When potassium zirconium ruthenium oxide (K2ZrRuO6) in Fm-3m, no. 225 is calculated with MACE-MPA-0 (machine-learned potential), the lowest optical phonon at the zone centre (negative if imaginary) is 136.0 cm⁻¹.